Simulation summary

1. the gas-phase ion-pair formation e⁻ + RhCp(CNMe) → Rh(CNMe)⁺ + Cp⁻ + e⁻, CNMe: methyl isocyanide: PBE0-D3(BJ)//ωB97X-D3(BJ) (remark: not checked against measurements; a ground state's spin is unsure) thermochemical threshold energy at 0 K 7.71 eV
2. the gas-phase dissociative ionization e⁻ + SiHFCl → SiHCl + F⁺ + 2 e⁻: B2GP-PLYP-D3(BJ)//ωB97X-D3(BJ) (remark: not checked against measurements) thermochemical threshold energy at 0 K 22.52 eV
3. gas-phase dissociative electron attachment e⁻ + MoCp2Me → MoCp2⁻ + CH3: ωB97M-V//ωB97X-D3(BJ) (remark: not checked against measurements) thermochemical threshold energy at 0 K 1.34 eV
4. the gas-phase dissociative electron attachment e⁻ + SiH3Cl → SiH3 + Cl⁻: CCSD(T)//ωB97X-D3(BJ) (remark: not checked against measurements) thermochemical threshold energy at 0 K 1.08 eV
5. gas-phase ion-pair formation e⁻ + Ta(tBu)Cl4 → TaCl4⁻ + tBu⁺ + e⁻: B2GP-PLYP-D3(BJ)//ωB97X-D3(BJ) (remark: not checked against measurements; a ground state's spin is unsure) thermochemical threshold energy at 0 K 7.05 eV
6. formation of the PBr⁺/F⁻ ion pair in electron collisions with free PFBr molecules: r2SCAN-D4//ωB97X-D3(BJ) (remark: not checked against measurements) thermochemical threshold energy at 0 K 10.58 eV
7. gas-phase dissociative electron attachment e⁻ + SiCl(NHMe) → SiCl⁻ + NHMe: PBE0-D3(BJ)//ωB97X-D3(BJ) (remark: not checked against measurements) thermochemical threshold energy at 0 K 2.84 eV
8. gas-phase dissociative ionization e⁻ + AlMe3(py) → AlMe3⁺ + pyridine + 2 e⁻, py: pyridine: PBE0-D3(BJ)//ωB97X-D3(BJ) (remark: not checked against measurements) thermochemical threshold energy at 0 K 9.85 eV
9. gas-phase dissociative ionization e⁻ + ZrCp(NMe2) → ZrCp + NMe2⁺ + 2 e⁻: PBE0-D3(BJ)//ωB97X-D3(BJ) (remark: not checked against measurements; a ground state's spin is unsure; the ion is taken intact, though it has a lower isomer) thermochemical threshold energy at 0 K 12.33 eV
10. H⁻ + CF2C channel in DEA to gaseous CF2=CH, parent molecule: 2,2-difluorovinyl radical: ωB97M-V//ωB97X-D3(BJ) (remark: not checked against measurements) thermochemical threshold energy at 0 K 3.51 eV
11. gas-phase dissociative electron attachment e⁻ + GeMe3(acac) → GeMe2(acac)⁻ (rearranged) + CH3, acac: acetylacetonato: r2SCAN-D4//ωB97X-D3(BJ) (remark: not checked against measurements) thermochemical threshold energy at 0 K 0.92 eV
12. gas-phase ion-pair formation e⁻ + InMe(SMe) → InMe⁺ + SMe⁻ + e⁻: B2GP-PLYP-D3(BJ)//ωB97X-D3(BJ) (remark: not checked against measurements) thermochemical threshold energy at 0 K 7.14 eV
13. the gas-phase ion-pair formation e⁻ + GaMeCl → GaMe⁺ + Cl⁻ + e⁻: CCSD(T)//ωB97X-D3(BJ) (remark: not checked against measurements) thermochemical threshold energy at 0 K 7.22 eV
14. gas-phase dissociative electron attachment e⁻ + FeCpCl(CO) → FeCp(CO) + Cl⁻: r2SCAN-D4//ωB97X-D3(BJ) (remark: not checked against measurements; a ground state's spin is unsure) thermochemical threshold energy at 0 K -0.09 eV
15. the gas-phase dissociative electron attachment e⁻ + InMe2(tBu) → InMe2⁻ + tBu: B2GP-PLYP-D3(BJ)//ωB97X-D3(BJ) (remark: not checked against measurements) thermochemical threshold energy at 0 K 0.97 eV
16. SeCl + Cl⁻ channel of DEA to gaseous SeCl2: CCSD(T)//ωB97X-D3(BJ) (remark: not checked against measurements) thermochemical threshold energy at 0 K -1.09 eV
17. gas-phase dissociative ionization e⁻ + n-C5H12 → CH3CHCH2CH2CH3 + H⁺ + 2 e⁻, parent molecule: pentane: PBE0-D3(BJ)//ωB97X-D3(BJ) thermochemical threshold energy at 0 K 17.63 eV
18. gas-phase electron-impact dissociative ionization SiF2(NiPr2) + e⁻ → F⁺ + SiF(NiPr2) + 2e⁻: PBE0-D3(BJ)//ωB97X-D3(BJ) (remark: not checked against measurements) thermochemical threshold energy at 0 K 21.94 eV
19. the gas-phase dissociative electron attachment e⁻ + Ni(CO)3(PH3) → Ni(CO)2(PH3)⁻ + CO: r2SCAN-D4//ωB97X-D3(BJ) (remark: not checked against measurements; the double hybrid and the other functionals disagree) thermochemical threshold energy at 0 K 0.61 eV
20. gas-phase electron-impact dissociative ionization RuF4 + e⁻ → F⁺ + RuF3 + 2e⁻: ωB97M-V//ωB97X-D3(BJ) (remark: not checked against measurements) thermochemical threshold energy at 0 K 20.71 eV
21. the gas-phase dissociative electron attachment e⁻ + SnMe(NMe2)3 → Sn(NMe2)3 + CH3⁻: r2SCAN-D4//ωB97X-D3(BJ) (remark: not checked against measurements) thermochemical threshold energy at 0 K 2.31 eV
22. dissociative electron attachment to gas-phase TaH2F3 yielding TaHF3⁻ + H: r2SCAN-D4//ωB97X-D3(BJ) (remark: not checked against measurements) thermochemical threshold energy at 0 K 1.82 eV
23. gas-phase dissociative electron attachment e⁻ + HfEtCl3 → HfCl3 + C2H5⁻: r2SCAN-D4//ωB97X-D3(BJ) (remark: not checked against measurements) thermochemical threshold energy at 0 K 3.41 eV
24. electron-induced cleavage of a free GeH3(CF3) molecule into neutral GeH3, the CF3⁺ fragment ion and 2 outgoing electrons: B2GP-PLYP-D3(BJ)//ωB97X-D3(BJ) (remark: not checked against measurements) thermochemical threshold energy at 0 K 12.31 eV